Simulation summary

Formula & Space group & Theory & Remark & Result \\
\hline
CaRuPtSi2 & I-4m2 & MACE-MPA-0 (machine-learned potential) & - & G_VRH 57.31 GPa; Young's modulus (Voigt–Reuss–Hill average) 148.7 GPa; elastic stiffness constant C11 202.1 GPa; elastic stiffness constant C12 84.33 GPa; elastic stiffness constant C13 86.53 GPa; elastic stiffness constant C33 184.5 GPa \\
Zn4HgMg3S8 & No. 156 & PET-MAD-S 1.6 (machine-learned potential) & - & G_VRH 23.85 GPa; Young's modulus (Voigt–Reuss–Hill average) 63.76 GPa; elastic stiffness constant C11 97.37 GPa; elastic stiffness constant C12 50.50 GPa; elastic stiffness constant C13 42.75 GPa; elastic stiffness constant C33 118.5 GPa \\
Pd2Mn & No. 12 & SevenNet-0 (machine-learned potential) & not the ground state & G_VRH 32.24 GPa; Young's modulus (Voigt–Reuss–Hill average) 87.92 GPa; ν_VRH 0.363; longitudinal sound velocity vl (polycrystalline) 3.934 km/s; polycrystalline shear wave velocity 1.822 km/s; Debye temperature derived from elastic moduli 246.3 K \\
Al4Cu3Ti & No. 123 & SevenNet-l3i5 (machine-learned potential) & doubtful: it relaxed to a cell whose proportions differ from the given one's by over 8% & G_VRH 33.17 GPa; Young's modulus (Voigt–Reuss–Hill average) 90.59 GPa; elastic stiffness constant C11 144.3 GPa; elastic stiffness constant C12 87.80 GPa; elastic stiffness constant C13 97.00 GPa; elastic stiffness constant C33 162.6 GPa \\